First-principles data

evGW0@PBEsol gives Sc3InGa2N6 (space group P3m1) (on the lattice of Sc3InAl2N6) a theoretical electronic band gap of 1.52 eV.
DFT-HSE06 predicts that tetragonal yttrium iron zinc carbide Y2FeZnC (space group P4/mmm) (+3.6% [110] uniaxial strain, lateral dimensions fixed) has a theoretical electronic band gap of 0.00 eV.